Calculated properties

With r²SCAN, we obtain for a Ga atom (bonded to 4 O; 3.15 Å from the defect) at interstitial H (charge -1; as H on metal; nearest metals Ga at 1.6 Å, In at 1.9 Å, Zn at 2.7 Å, Zn at 3.0 Å and Ga at 3.2 Å) in amorphous 2:1:3 indium-gallium-zinc oxide (remark: such values missed their lab check; a learned potential made the glass; usually not the lowest form at this charge) a nuclear quadrupole coupling constant C_Q of ⁷¹Ga of 17.6 MHz and a quadrupole asymmetry parameter η of 0.60.
With r2SCAN+rVV10, we obtain for the reaction Si-O + HF → Si-F + H-O of one molecule with one Si-O bond in amorphous Na2Si2O5 (at one 1.64 Å bond picked as typical, with the attacked Si bonded to 4 O, and the leaving O to 2 Si at an angle of 130° to the bond, in the product) (remark: a learned potential made the glass; other bonds change too) a Bader effective charge of the Si being attacked of 3.24 e, an atoms-in-molecules (AIM) net charge of the leaving oxygen of -1.53 e, a Bader charge q of the F from the incoming molecule of -0.88 e and a partial charge (Bader) on the transferred H of 0.68 e.
Calculations on interstitial Ga at the perfect screw dislocation in Si (space group Fd-3m) (Burgers vector 1/2⟨110⟩, line along ⟨110⟩, core structure: glide set, reconstructed with a double period, one defect per 15.4 Å of line) with HSE06 on r2SCAN geometries (remark: the same calculation in r2SCAN missed its lab check) yield a binding energy to the dislocation (positive = attractive) at a Fermi level 0.22 eV above the VBM of 1.37 eV and a binding energy to the dislocation (positive = attractive) at a Fermi level 0.95 eV above the VBM of 2.13 eV.
With r2SCAN+rVV10 on rev-vdW-DF2 geometries, we obtain for an ordered monolayer of the sulfonic acid C8H18O3S (R-SO3H → RSO3* + ½ H2, R = octyl) on unmodified rhodium (111) (molecular coverage 4.6 nm⁻², 2 per periodic cell) (remark: not checked against measurements) a grafting energy per molecule from the vapour onto the ungrafted surface (favourable when negative) of -2.05 eV and a work function of the unfunctionalized surface of 5.25 eV.
Calculations on t-phase HfO₂ (P42/nmc) with 6.25% La (cation-site basis) and 1.56% compensating O vacancies (O-site basis) (on a (001) polar-phase template at 0% epitaxial strain, in its own energetically favored orientation, one Hf₃₀La₂O₆₃ quasirandom configuration) with LDA (remark: not checked against measurements; the tetragonal cell is distorted, and is tetragonal only on average) yield a smallest pseudocubic lattice constant of 5.003 Å, a b_pc (a_pc ≤ b_pc ≤ c_pc) of 5.082 Å and a largest of the three pseudocubic cell lengths of 5.211 Å.
With harmonic transition-state theory on optB88-vdW//rev-vdW-DF2, we obtain for the reaction NiCp(NO)* → Ni(Cp)* + NO* on Ni-terminated δ-Ni2Si(100) (axes b < a < c) precovered with 4.8 I per nm² (surface cell area 1.05 nm²) (remark: the same calculation in rev-vdW-DF2 missed its lab check on clean surfaces' barriers; no saddle was found on the path; may be too fast, as any rise to the separated fragments isn't counted) a log10 k_fwd (s⁻¹) at 200 °C of 10.9, a log10 k_fwd (s⁻¹) at 300 °C of 11.5, a log10 k_fwd (s⁻¹) at 400 °C of 11.9 and a log10 of the probability of reaction per impinging gas molecule at 300 °C, provided the layer does not block it of 0.0.
Calculations on a Ga atom (bonded to 6 O at 1.88 to 2.20 Å) in amorphous In-Ga oxide (In:Ga = 1:2) (defect-free, quenched sample 7) with HSE06 on r2SCAN geometries (remark: such values missed their lab check; a learned potential made the glass) yield a nuclear quadrupole coupling constant C_Q of ⁷¹Ga of 15.2 MHz.
Calculations on decomposition of adsorbed COH to adsorbed OH and adsorbed atomic carbon on Al/Ru-terminated RuAl(110) with rev-vdW-DF2 (remark: this method missed its lab check) yield a transition-state energy relative to the adsorbed reactant of 0.86 eV.
With DD-PBE0 on HSE06 geometries, we obtain for a Cd-for-Si substitution in zinc-blende Si₀.₅Ge₀.₅ (space group F-43m, No. 216) (an ordered alloy, charge 0, spin 1, about C3v symmetry, nucleus: Ge with 3 Si at 2.36 to 2.38 Å and 1 Cd at 2.60 Å, with the most spin, mean of 3 alike) (remark: the ground state is unsure; probably depends on the cell's size) a net spin within the atom's Voronoi cell of 0.191 electrons.
With ωB97M-V/SMD//B3LYP-D4 with no outer waters and a literature proton hydration energy, we obtain for the loss of H⁺ from [Pt(C₂H₃N₃)(H₂O)₃]²⁺ to form [Pt(C₂H₃N₃)(OH)(H₂O)₂]⁺ in aqueous solution (ligand, in any protonation state: 1,2,4-triazole) (remark: this method missed its lab check; the method's mean absolute error on like measurements is 4.1 log units) an acid dissociation constant (pKa) at 25 °C of -2.0 and a standard reaction Gibbs energy at 25 °C of -11.6 kJ/mol.
With r2SCAN+rVV10, we obtain for ZnEt2 adsorbed on bare amorphous HfO2 (coverage 0.84 per nm², intact) (remark: one small patch, and a learned potential made the glass; at best metastable, as a reacted form is lower in r2SCAN+rVV10) a shortest C-Hf bond length between adsorbate and surface of 2.33 Å, a shortest H-Hf bond length between adsorbate and surface of 2.30 Å, a shortest Zn-O bond length between adsorbate and surface of 2.06 Å, a largest Zn-C bond length change, adsorbed minus free molecule of 0.289 Å, a largest C-H bond length change, adsorbed minus free molecule of 0.014 Å and a largest adsorption-induced change in C-C bond length of 0.011 Å.
With r2SCAN ΔSCF, we obtain for the complex formed by a B-for-C substitution and a vanadium-for-Si substitution in 4H-SiC (space group P6₃mc, No. 186) (4H polytype, charge 0, on the C site with 4 Si at 1.89 Å and the Si site with 4 C at 1.88 to 1.89 Å, atom: V with 1 B at 1.94 Å and 3 C at 1.94 Å, part of the defect) (remark: such values missed their lab check, which had only other elements) a V 2p core-level binding-energy shift relative to vanadium (V) on the Si site at charge +1 of -1.13 eV, an initial-state component of the V 2p binding-energy shift, referenced to vanadium (V, not a vacancy) on the Si site, q = +1 of -1.16 eV and a final-state (screening) contribution to the V 2p core-level shift relative to substitutional vanadium (V, not a vacancy) on the Si site at charge +1 of 0.03 eV.
With HSE06 on r2SCAN geometries, we obtain for an O atom (bonded to 4 Zn; 3.11 Å from the defect) at an O vacancy holding one H (charge +1; as H on metal; the missing O was bonded to 2 Ga and 2 Zn; nearest metals Ga at 1.8 Å, Ga at 2.1 Å, Zn at 2.4 Å, Zn at 2.4 Å and Zn at 3.5 Å) in amorphous oxide of Ga and Zn in the atomic ratio 1:1 (remark: such values missed their lab check; a learned potential made the glass) a C_Q(¹⁷O) of -1.20 MHz.
With ωB97X-D3(BJ), we obtain for gaseous Y(OH)(OEt)2⁺ (doublet, cation of: diethoxo(hydroxo)yttrium) a min. Y-O distance (centre to ligand) of 1.960 Å, a maximum Y–O distance (central atom to ligand) of 2.330 Å, a minimum bond angle θ(O–Y–O) of 104 ° and a largest ∠O–Y–O of 119 °.
With ωB97X-D3(BJ), we obtain for gaseous NbF4(NHtBu)⁺ (doublet, cation of: (tert-butylamido)tetrafluoroniobium) (remark: the ion is at best metastable) a Hirshfeld charge of the niobium atom of 1.24 e, a Hirshfeld partial charge on each fluorine atom of -0.16 e, a Hirshfeld fragment charge, NH-t-Bu of 0.42 e, a spin population (Hirshfeld) of the niobium atom of 0.03, a spin population (Hirshfeld) of each fluorine atom of 0.01 and a Hirshfeld spin density on the tert-butylamido group of 0.94.
With r2SCAN on HSE06 geometries, we obtain for a Re-for-Ti substitution in tetragonal TiSrO₃ (space group I4/mcm, No. 140) (charge +1, spin 1, about C1 symmetry, nucleus: O with 1 Re at 1.91 Å, 1 Ti at 2.07 Å and 2 Sr at 2.71 to 2.72 Å, 1.91 Å from the atom with the most spin, mean of 2 alike) (remark: some of the distortion may be the host's own; in a test radical the isotropic part was over 25% off the all-electron value) a ¹⁷O Fermi contact term of -4.05 MHz and an anisotropic part b of the ¹⁷O hyperfine interaction (A∥ = a_iso + 2b) of -6.16 MHz.
With HSE06, we obtain for the N–Y complex (N_O–Y_Zr) in ordered Hf₀.₅Zr₀.₅O₂ (space group Pc, No. 7) (polar orthorhombic phase, Hf and Zr in alternate (001) planes, charge +3, spin 1/2, on the O site with 1 Hf and 2 Zr at a mean 2.11 Å, about C1 symmetry, nucleus: O with 1 N at 1.35 Å, 1 Zr at 2.24 Å, 1 Hf at 2.30 Å and 1 Y at 2.45 Å, 1.35 Å from the atom with the most spin) a ¹⁷O Fermi contact term of -16.8 MHz, an anisotropic part b of the ¹⁷O hyperfine interaction (A∥ = a_iso + 2b) of -24.3 MHz, a ¹⁷O C_Q of -12.3 MHz, a η of 0.18, a net spin within the atom's Voronoi cell of 0.129 electrons and a local s-channel spin population (PAW-sphere projection) of 0.002 electrons.
Calculations on interstitial H in Ti₃SiC₂ (space group P6₃/mmc, No. 194) (alternative local-minimum site for H (3 Ti, 3 Si, 1 C neighbours), 2.03 Å from the nearest ideal Si position) with PBEsol on rescaled r2SCAN geometries (remark: not checked against measurements) yield a relative energy E_rel with respect to the site most favoured by r2SCAN (H with 2 Ti and 3 Si neighbours, no zero-point correction) of 0.01 eV.
With r2SCAN+rVV10 on rev-vdW-DF2 geometries, we obtain for an ordered monolayer of the thiol C12H23F3S (R-SH → RS* + H*, R = 12,12,12-trifluorododecyl, H* on a surface anion) on clean (10-10) facet of GaN (remark: this kind of calculation missed its lab check) an energetically most favorable coverage on a per-molecule basis (out of 2.43, 3.04 and 4.06) of 3.04 molecules/nm².
Calculations on one Cl atom replacing one O atom in amorphous In-Ga-Zn oxide (In:Ga:Zn atomic ratio 1:3:6) (site-averaged) with HSE06 (relaxed in HSE06) (remark: a learned potential made the glass; not checked against measurements; a lower hop is often missed; one hop doesn't show how mobile it is; the sites that gave a value needn't be typical) yield a lowest barrier to a single site-to-site hop of Cl, q = +1 of 1.22 eV.
With ωB97M(2) with measured sublimation enthalpies and rev-vdW-DF2's formation energy of the solid, we obtain for the reaction Cu(hfac)(vtms)(g) + [AlI3]2(g) + 2 H2(g) → CuAl(s) + Al(hfac)I2(g) + vtms(g) + 4 HI(g) (hfac: hexafluoroacetylacetonate, vtms: vinyltrimethylsilane, SiC5H12) (remark: the same calculation in ωB97M-V missed its lab check) a reaction enthalpy at 298 K of 2.82 eV.
With HSE06, we obtain for C interstitial defect in the vicinity of the nitrided SiO₂/4H-SiC{0001} polar-face interface (2.2 Å into the amorphous SiO2 from interface 2, the C face, (000-1), of 4H-SiC against nitrided SiO2, bonded to 1 O + 1 Si at charge +2, bonded to 1 O + 2 Si at charge -2) (remark: one site in one model) a total spin magnetic moment (q = +2) of 0.00 Bohr magnetons, a nearest-neighbor distance of the C atom, to O, charge state +2 of 1.110 Å and an IAO charge on the carbon atom (q = +2) of 0.33 e.
Calculations on the band of the antisymmetric Si-C stretch of CH3 bonded to Si (mixed with the rock of CH3 bonded to Si; one mode per cell) at the reacting site before the step O-SiMe3* + InMe3 → O-InMe2* + SiMe4 (earlier: SiMe3(NMe2) binds at O-H and loses NMe2 as HNMe2) on α-cristobalite SiO₂(101) surface with 4.9 single silanol groups per nm² (cell area 1.6 nm²) with rev-vdW-DF2 (remark: not checked against measurements; less sure, as it couples to atoms that were held) yield an IR band intensity per simulation cell (electric field along the surface normal) of 0.1 km/mol.
Calculations on the encounter complex in the gas-phase protolytic reaction of Ru(OH)Cl₃ with H₂O yielding Ru(OH)₂Cl₂ and HCl (S = 0) with ωB97X-D3(BJ) yield a ΔS(298 K, 1 bar) relative to separated reactants of -153.9 J/(mol K) and an overall charge on the first reactant's atoms by Hirshfeld (stockholder) partitioning of -0.18 e.